{"compound": "ordered Sn0.5Ge0.5", "space_group": "No. 156", "method": "DFT (PBEsol)", "density of states within about 0.4 eV of the Fermi level [states/eV per atom]": 0.151}
{"compound": "Pt3PdSi2", "space_group": "C222", "system": "As substituting for Si, 12.5% As", "method": "DFT (PBE)", "density of states within about 0.4 eV of the Fermi level [states/eV per atom]": 0.319}
{"compound": "ordered Sn0.5Si0.5Se2", "space_group": "No. 14", "method": "DFT (PBEsol)", "density of states within about 0.4 eV of the Fermi level [states/eV per atom]": 0.246}
{"compound": "Nb4C3N", "space_group": "P-6m2", "method": "LDA (VWN)", "density of states within about 0.4 eV of the Fermi level [states/eV per atom]": 0.643}
{"compound": "CGeSiSn", "space_group": "No. 8", "method": "DFT (PBEsol)", "density of states within about 0.4 eV of the Fermi level [states/eV per atom]": 0.135}
{"compound": "N3Ti2V", "space_group": "No. 139", "system": "Co substituting for vanadium, 1 in 5", "method": "DFT (PBEsol)", "density of states within about 0.4 eV of the Fermi level [states/eV per atom]": 0.559}
{"compound": "W", "space_group": "Im-3m", "method": "DFT (LDA)", "density of states within about 0.4 eV of the Fermi level [states/eV per atom]": 0.487}
{"compound": "LaSn8Sr", "space_group": "No. 38", "method": "DFT (LDA)", "density of states within about 0.4 eV of the Fermi level [states/eV per atom]": 0.504}
{"compound": "HfSe2TaTe2", "space_group": "No. 6", "system": "Br substituting for Se (next to 2 Hf and 1 Ta), 1 in 8", "method": "PBE+D3(BJ)", "density of states within about 0.4 eV of the Fermi level [states/eV per atom]": 0.416}
{"compound": "NbMoAl10", "space_group": "R-3", "system": "Zn substituting for Al (next to 9 Al and 3 Nb), 10% Zn", "method": "rev-vdW-DF2", "density of states within about 0.4 eV of the Fermi level [states/eV per atom]": 0.402}
{"compound": "RuSiW", "space_group": "No. 157", "system": "neutral Si-site vacancy (9-fold site), 27-atom cell", "method": "BLYP", "remark": "doubtful: the average over energy may be far from the value at the Fermi level itself, and can even change the other way", "density of states within about 0.4 eV of the Fermi level [states/eV per atom]": 0.853}
{"compound": "CoNi3Si8", "space_group": "Pm-3m", "method": "DFT (PBEsol)", "density of states within about 0.4 eV of the Fermi level [states/eV per atom]": 0.207}
{"compound": "MoSSe3Ta", "space_group": "No. 156", "system": "P substituting for S, 1 in 4", "method": "DFT (LDA)", "density of states within about 0.4 eV of the Fermi level [states/eV per atom]": 0.372}
{"compound": "CaLi2", "space_group": "I41/amd", "system": "Ba substituting for Ca, 1 in 8", "method": "DFT (PBEsol)", "density of states within about 0.4 eV of the Fermi level [states/eV per atom]": 0.773}
{"compound": "CoNiSi4", "space_group": "No. 166", "method": "r2SCAN+rVV10", "density of states within about 0.4 eV of the Fermi level [states/eV per atom]": 0.167}
{"compound": "CGeSi2", "space_group": "No. 156", "system": "neutral Ge-site vacancy (site 1 of 2), 32-atom cell", "method": "GFN1-xTB (tight binding)", "density of states within about 0.4 eV of the Fermi level [states/eV per atom]": 0.181}
{"compound": "Fe2Ni", "space_group": "Immm", "system": "Zn substituting for Ni, 1 in 9", "method": "DFT (PBEsol)", "density of states within about 0.4 eV of the Fermi level [states/eV per atom]": 1.009, "spin polarisation near the Fermi level [%]": -39.34, "net spin moment of the cell [μB]": 51, "largest spin moment on one atom [μB]": 2.570}
{"compound": "A15 AuTi3", "method": "DFT (PBEsol)", "density of states within about 0.4 eV of the Fermi level [states/eV per atom]": 1.070}
{"compound": "W2MoReS8", "space_group": "Pmm2", "method": "GFN1-xTB (tight binding)", "remark": "doubtful: it relaxed to a cell whose proportions differ from the given one's by over 8%", "density of states within about 0.4 eV of the Fermi level [states/eV per atom]": 0.229}
{"compound": "Hf2TiCN2", "space_group": "P3m1", "system": "S substituting for C, 1 in 4", "method": "DFT (PBEsol)", "density of states within about 0.4 eV of the Fermi level [states/eV per atom]": 0.301}
{"compound": "C2TaTi", "space_group": "No. 166", "method": "r2SCAN+SOC", "density of states within about 0.4 eV of the Fermi level [states/eV per atom]": 0.277}
{"compound": "BiO3Ru", "space_group": "No. 161", "system": "Sn substituting for Bi, 1 in 6", "method": "AM05", "remark": "doubtful", "density of states within about 0.4 eV of the Fermi level [states/eV per atom]": 0.578}
{"compound": "ordered Ga0.2Al0.8", "space_group": "No. 2", "method": "PBE+D4", "density of states within about 0.4 eV of the Fermi level [states/eV per atom]": 0.382}
{"compound": "CCrMo3N3", "space_group": "No. 156", "method": "DFT (r2SCAN)", "density of states within about 0.4 eV of the Fermi level [states/eV per atom]": 0.443}
{"compound": "Al3Ru2", "space_group": "No. 139", "method": "DFT (PBEsol)", "density of states within about 0.4 eV of the Fermi level [states/eV per atom]": 0.320}
{"compound": "Ni3PtSi8", "space_group": "No. 123", "system": "Pd substituting for Ni (site 1 of 2), 1 in 6", "method": "DFT (PBE)", "density of states within about 0.4 eV of the Fermi level [states/eV per atom]": 0.306}
{"compound": "ordered PtS0.5Se1.5", "space_group": "No. 6", "system": "In substituting for Pt (next to 2 S and 4 Se), 12.5% In", "method": "vdW-DF2", "remark": "doubtful: it relaxed to a cell whose proportions differ from the given one's by over 8%", "density of states within about 0.4 eV of the Fermi level [states/eV per atom]": 0.245}
{"compound": "ScZr", "space_group": "No. 156", "system": "W substituting for Sc (site 2 of 5), 5% W", "method": "DFT (r2SCAN)", "density of states within about 0.4 eV of the Fermi level [states/eV per atom]": 1.226}
{"compound": "NiAl7", "space_group": "I4/mmm", "system": "Ga substituting for Al (next to 12 Al), 14.3% Ga", "method": "DFT (r2SCAN)", "density of states within about 0.4 eV of the Fermi level [states/eV per atom]": 0.325}
{"compound": "CGe2Si3", "space_group": "No. 8", "method": "rev-vdW-DF2", "density of states within about 0.4 eV of the Fermi level [states/eV per atom]": 0.090}
{"compound": "indium triphosphide", "space_group": "No. 166", "system": "As substituting for P, 4.17% As", "method": "DFT (PBE)", "remark": "doubtful", "density of states within about 0.4 eV of the Fermi level [states/eV per atom]": 0.144}
{"compound": "S3SeWZr", "space_group": "No. 156", "system": "Re substituting for W, 1 in 4", "method": "DFT (r2SCAN)", "remark": "doubtful: the average over energy may be far from the value at the Fermi level itself, and can even change the other way", "density of states within about 0.4 eV of the Fermi level [states/eV per atom]": 0.228}